Task: estimate the r²SCAN+rVV10 result for P4/nmm ZrSiS(001) on I4/mmm Ca4As2O(001).
Answer: minimum distance across the interface d$_{min}$ 2.78 angstrom and interface dipole Δ 1.29 eV

Q: What does r²SCAN+rVV10 give for the Ti$_2$AlN(0001)/BaZnF$_4$(110) interface?
A: The minimum distance across the interface d$_{min}$ is 1.97 angstrom and the interface dipole Δ is 2.27 eV.

Task: estimate the r²SCAN+rVV10 result for the TiSi(001)/cubic ZnS(110) interface.
Answer: minimum distance across the interface d$_{min}$ 2.21 angstrom and interface dipole Δ -0.72 eV

Q: What does r²SCAN+rVV10 give for the Nb(111)/LaOF(101) interface?
A: The minimum distance across the interface d$_{min}$ is 2.05 angstrom and the interface dipole Δ is 1.49 eV.